First-principles data

A neutral Zn-site vacancy (site 2 of 3) in Mg₃Zn₃S₅Se (P3m1) (48-atom cell) was studied in r2SCAN+rVV10 (remark: doubtful: the moment doesn't fit the electron count, so bands are partly filled on this k-mesh), where its total spin magnetic moment of the cell equals 1.745 Bohr magnetons and its largest local magnetic moment (spin contribution) equals 0.298 Bohr magnetons.